First-principles data

| Crystal | Space group | Case | Method | Remark | Result |
|---|---|---|---|---|---|
| L12 ScAl3 | Pm-3m | dilute Ir solute | r2SCAN | it replaces Al | heat of solution at saturation 0.85 eV; change of volume -3.7 Å³ per solute atom |
| orthorhombic Nb3B3C | Cmcm | Si at infinite dilution | r2SCAN | it replaces B | heat of solution at saturation 1.33 eV; change of volume 7.3 Å³ per solute atom |
| rhombohedral Ca2RhCu3 | R-3m | Co at infinite dilution | r2SCAN | it replaces Cu | heat of solution at saturation 0.44 eV; change of volume 0.3 Å³ per solute atom; solute moment 1.8 μB |
| hexagonal Zr5SiSb3 | P63/mcm | As at infinite dilution | r2SCAN | it replaces Si | heat of solution at saturation 0.16 eV; change of volume 2.9 Å³ per solute atom |